Within LDA+U, monoclinic RbNaTiO3 (C2/c, no. 15) is found to have an electron effective mass m* of 2.35 m_0.
Within PBEsol, a sheet of Mo2SeS3 is found to have an electron effective mass m* of 0.50 m_0.
Ga5P4As (Cm) was studied in GLLB-SC, where its electron effective mass m* equals 0.33 m_0.
tetragonal Ca2WMoO8 (I-4, no. 82) was studied in RPBE (remark: doubtful), where its electron effective mass m* equals 4.01 m_0.
Within PBE, monoclinic Na3HF2 (C2/m, no. 12) is found to have an electron effective mass m* of 1.02 m_0.
Within r2SCAN, ScInO3 (P-3m1) is found to have an electron effective mass m* of 0.46 m_0.
Within PBE, CdZnCl4 (P2/m) is found to have an electron effective mass m* of 0.37 m_0.
A sheet of WMo2S2Se4 (Cm) (1 layer) was studied in PBE+D3(BJ) (remark: doubtful), where its electron effective mass m* equals 0.58 m_0.
SnSi5C6 (Pm) was studied in r2SCAN, where its electron effective mass m* equals 0.29 m_0.
Within PBEsol, tetragonal Pb3SSeTe (I4mm, no. 107) (remark: doubtful: the gap is so narrow that the bands may be inverted) is found to have an electron effective mass m* of 0.50 m_0.
Within r2SCAN+D4, an ultrathin sheet of hexagonal Al2SeS (P6_3mc, no. 186) (1 layer) (remark: doubtful) is found to have an electron effective mass m* of 0.54 m_0.
An ultrathin sheet of α-mercuric iodide (1 layer) was studied in r2SCAN+D3(BJ), where its electron effective mass m* equals 0.46 m_0.